| crystal | space group | case | theory | remark | result |
|---|---|---|---|---|---|
| ScWN3 | P21/m | (010) face, t_film = 6.9 Å | HSE06 hybrid DFT | - | computed band gap E_g 2.38 eV |
| Ga6N2PAs3 | P1 | neutral oxygen interstitial (O_{i}), periodic cell with 24 atoms | HSE12 | - | density of states within about 0.4 eV of the Fermi energy 0.022 states/eV per atom |
| Zr3Ta2AlC2 | P3m1 | (11-20) surface, 6.3 Å film | DFT (PBEsol) | - | vacuum work function 3.33 eV |
| α-Sr2CrO4 | I4/mmm | (001) face, t_film = 6.3 Å | DFT-LDA | - | density of states within about 0.2 eV of the Fermi energy 0.444 states/eV per atom; spin polarization ratio near the Fermi energy 88.19 %; maximum local spin moment 1.581 μ_B |
| MnPd3 | P63/mmc | - | PBEsol+DMFT | - | largest persistent d-electron local moment in the paramagnet 4.114 μ_B; largest instantaneous d-electron local moment 4.193 μ_B |
| Fr2Se3 | Cmc21 | (110) surface, 13.0 Å film | r2SCAN meta-GGA | - | E_vac − E_CBM 2.46 eV |
| La3P2 | R-3m | neutral phosphorus monovacancy (V_{P}), P-rich case, periodic cell with 35 atoms | DFT (PBEsol) | - | defect formation enthalpy ΔH_f 3.82 eV |
| CrSeBr | P3m1 | neutral Cr vacancy, 27-atom cell | DFT-LDA | doubtful | total spin magnetic moment of the cell 21 μ_B; maximum local spin moment 3.344 μ_B |
| Y2ZrN3 | P-3m1 | (10-10) face, t_film = 11.6 Å | HSE06 hybrid DFT | - | vacuum work function 3.53 eV |
| BaPt4In | F-43m | neutral Pt vacancy, 24-atom cell | rMS-RPBEl | - | density of states within about 0.4 eV of the Fermi energy 0.436 states/eV per atom |
| PdNiCu | I4mm | neutral Cu vacancy, 27-atom cell | DFT (PBEsol) | - | density of states within about 0.4 eV of the Fermi energy 1.353 states/eV per atom; spin polarization ratio near the Fermi energy -42.93 %; maximum local spin moment 0.631 μ_B |
| CaIn2Te2S2 | C2 | - | DFT (PBEsol) | - | effective mass of electrons 0.33 m0 |
| HBiSe2O6 | Cmc21 | free-standing 2D crystal, 3-layer stack | HLE16 | doubtful | E_vac − E_CBM 4.18 eV |
| YSc4N5 | C2/m | - | DFT-LDA | - | computed HOMO-LUMO gap 0.000 eV |
| Ir2CoZn | - | (100) thin film, around 9 angstroms thick, outermost cobalt swapped out for nickel | DFT (PBEsol) | - | density of states within about 0.2 eV of the Fermi energy 1.059 states/eV per atom; spin polarization ratio near the Fermi energy -12.81 %; maximum local spin moment 0.847 μ_B |
| Sc3PtGa2Al3 | P-62m | neutral aluminum self-interstitial (Al_{i}), periodic cell with 27 atoms | rMS-RPBEl | - | density of states within about 0.4 eV of the Fermi energy 0.380 states/eV per atom |
| FeIr2Rh | I-4m2 | - | PET-OMat-S (machine-learned potential) | without LO-TO splitting | top zone-centre optical mode 218 1/cm |
| LiSbS2 | R-3 | neutral S vacancy (6-fold site), 48-atom cell | DFT (PBEsol) | - | computed largest eigenvalue gap in the neighborhood of the Fermi level 0.763 eV; computed HOMO-LUMO gap 0.763 eV |
| Ga3Al4BN8 | Cm | neutral aluminum monovacancy (V_{Al}) (site 2 of 3), 32-site supercell, all Δμ = 0 relative to the elemental phases | r2SCAN meta-GGA | doubtful: the run may have ended in a false, metastable or unconverged electronic or spin state | defect formation enthalpy ΔH_f 9.05 eV |
| NbW2Mo8 | C2/m | - | BLYP | - | computed band gap E_g 0.00 eV |
| ceria (CeO2) | Fm-3m | sodium-on-cerium substitution (Na_{Ce}), 1 of 16 replaced | DFT (PBEsol) | - | total spin magnetic moment of the cell 2.994 μ_B; maximum local spin moment 0.229 μ_B |
| Mg6La2Si3 | P31m | neutral magnesium monovacancy (V_{Mg}) (7-fold site), periodic cell with 66 atoms | r2SCAN meta-GGA | doubtful | density of states within about 0.4 eV of the Fermi energy 0.286 states/eV per atom |
| Hf5Rh4Cu | P4/mmm | (110) face, t_film = 4.6 Å | HISS | doubtful: it includes the strain energy of another functional's geometry | surface energy σ 1.62 J m⁻² |
| BaSc2Pt2 | I4/mmm | titanium-on-scandium substitution (Ti_{Sc}), 1 of 10 replaced | DFT (PBEsol) | - | substitution energy E_sub 0.76 eV |